| Crystal | Case | Functional | Remark | Dissociation energy at 0 K [eV] |
|---|---|---|---|---|
| the gas-phase dissociation SiPh⁺ → Si⁺ + Ph | - | ωB97M-V//ωB97X-D3(BJ) | not checked against measurements | 5.11 |
| gas-phase dissociation HfCl3(StBu)⁺ → HfCl3 + StBu⁺ (rearranged) | - | ωB97M-V//ωB97X-D3(BJ) | not checked against measurements | 1.33 |
| dissociation of gaseous FeO(OH)⁻ into FeO and OH⁻ | - | ωB97M-V//ωB97X-D3(BJ) | not checked against measurements | 4.28 |
| the gas-phase dissociation Sc(SiH3)Cl2⁺ (rearranged) → Sc(SiH3)Cl⁺ (rearranged) + Cl | - | ωB97M-V//ωB97X-D3(BJ) | not checked against measurements; unsure, as CCSD(T) disagrees | 3.99 |
| dissociation of CF$_{3}$COOH⁻ into CF$_{2}$C(O)OH⁻ and F in the gas phase | parent molecule: trifluoroacetic acid | ωB97M-V//ωB97X-D3(BJ) | not checked against measurements; the ion is at best metastable | 3.26 |
| the gas-phase dissociation Ir(EtCp)(C2H4)2⁺ → Ir(EtCp)(C2H4) + C2H4⁺ | - | ωB97M-V//ωB97X-D3(BJ) | not checked against measurements | 5.48 |
| formation of the O⁺ fragment ion from gaseous S(O)H$_{2}$⁺ by neutral loss of H$_{2}$S | - | ωB97M-V//ωB97X-D3(BJ) | not checked against measurements; unsure, as CCSD(T) disagrees | 6.55 |
| gas-phase dissociation BH3(PMe3)⁺ → BH3⁺ + PMe3 | - | ωB97M-V//ωB97X-D3(BJ) | not checked against measurements | 4.77 |
| formation of the Co(CO)$_{3}$⁻ product ion from gas-phase Co(SiH$_{3}$)(CO)$_{3}$⁻ by SiH$_{3}$ loss | - | ωB97M-V//ωB97X-D3(BJ) | not checked against measurements; the double hybrid and the other functionals disagree | 2.78 |
| the gas-phase dissociation WH2Cl3⁺ → WH2Cl2 + Cl⁺ | - | ωB97M-V//ωB97X-D3(BJ) | not checked against measurements | 8.14 |
| BF$_{2}$I⁺ → BFI⁺ + F (gas phase) | - | ωB97M-V//ωB97X-D3(BJ) | not checked against measurements | 4.37 |
| gas-phase dissociation CCl3O⁺ (in loosely held pieces) → COCl2 + Cl⁺ | parent molecule: trichloromethoxy radical | ωB97M-V//ωB97X-D3(BJ) | not checked against measurements | 4.16 |
| dissociation of GeF$_{2}$(OH)$_{2}$⁻ into GeF(OH)$_{2}$⁻ and F in the gas phase | - | ωB97M-V//ωB97X-D3(BJ) | not checked against measurements | 3.20 |
| dissociation of TeH(SiH$_{3}$)⁻ into Te(SiH$_{3}$)⁻ and H in the gas phase | - | ωB97M-V//ωB97X-D3(BJ) | not checked against measurements | 0.42 |
| gas-phase dissociation GaCl2(NMe3)⁺ → GaCl2 + NMe3⁺ | - | ωB97M-V//ωB97X-D3(BJ) | not checked against measurements | 2.63 |
| breakup of free GeF$_{4}$(PH$_{3}$)⁻ (a cluster of weakly interacting fragments) into the GeF$_{4}$⁻ anion and neutral PH$_{3}$ | - | ωB97M-V//ωB97X-D3(BJ) | not checked against measurements | 0.17 |
| the gas-phase dissociation IrI(CO)3⁻ → IrI(CO)2⁻ + CO | - | ωB97M-V//ωB97X-D3(BJ) | not checked against measurements | 1.08 |
| the gas-phase dissociation SF4Br⁺ (in loosely held pieces) → SF3Br⁺ + F | - | ωB97M-V//ωB97X-D3(BJ) | not checked against measurements | 2.65 |
| gas-phase dissociation IrCp(OH2)⁺ → IrCp⁺ + H2O | - | ωB97M-V//ωB97X-D3(BJ) | not checked against measurements | 1.61 |
| formation of the F⁺ fragment ion from gaseous WF(OH)⁺ by neutral loss of W(OH) | - | ωB97M-V//ωB97X-D3(BJ) | not checked against measurements; a ground state's spin is unsure | 15.96 |
| gas-phase dissociation Hf(NEtMe)⁺ → Hf⁺ + NEtMe | - | ωB97M-V//ωB97X-D3(BJ) | not checked against measurements; spin-contaminated; an atom's spin-orbit lowering may be too small | 4.46 |
| formation of the Cl⁺ fragment ion from gaseous TiClBr$_{3}$⁺ by neutral loss of TiBr$_{3}$ | - | ωB97M-V//ωB97X-D3(BJ) | not checked against measurements | 6.20 |
| gas-phase dissociation GaH2(NH3)⁻ (in loosely held pieces) → GaH(NH3)⁻ (as loosely held pieces) + H | - | ωB97M-V//ωB97X-D3(BJ) | not checked against measurements | 2.81 |
| gas-phase dissociation SiMeCl2⁻ → SiMeCl + Cl⁻ | - | ωB97M-V//ωB97X-D3(BJ) | not checked against measurements | 1.95 |
| formation of the Fe(C$_{4}$H$_{6}$)(CO)⁻ product ion from gas-phase Fe(C$_{4}$H$_{6}$)(CO)$_{2}$⁻ by CO loss | ligand: butadiene | ωB97M-V//ωB97X-D3(BJ) | not checked against measurements | 1.75 |
| the gas-phase dissociation AlH(OMe)⁺ → Al(OMe) + H⁺ | - | ωB97M-V//ωB97X-D3(BJ) | not checked against measurements | 8.03 |
| gas-phase dissociation InMe2(CH2tBu)⁻ → InMe2⁻ + CH2tBu | - | ωB97M-V//ωB97X-D3(BJ) | not checked against measurements | 1.70 |
| gas-phase dissociation ScH2(NH2)⁺ (rearranged) → ScH2 + NH2⁺ | - | ωB97M-V//ωB97X-D3(BJ) | not checked against measurements | 8.59 |
| formation of the Cl⁺ fragment ion from gaseous GaFCl⁺ by neutral loss of GaF | - | ωB97M-V//ωB97X-D3(BJ) | not checked against measurements | 6.15 |
| PFBr$_{2}$⁺ → PFBr⁺ + Br (gas phase) | - | ωB97M-V//ωB97X-D3(BJ) | not checked against measurements | 1.44 |
| gas-phase dissociation CoCp⁺ → Co⁺ + Cp | - | ωB97M-V//ωB97X-D3(BJ) | not checked against measurements; unsure, as CCSD(T) disagrees | 3.59 |
| dissociation of GaCl$_{2}$(NSi$_{2}$H$_{6}$)⁻ into GaCl(NSi$_{2}$H$_{6}$)⁻ and Cl in the gas phase | - | ωB97M-V//ωB97X-D3(BJ) | not checked against measurements | 3.00 |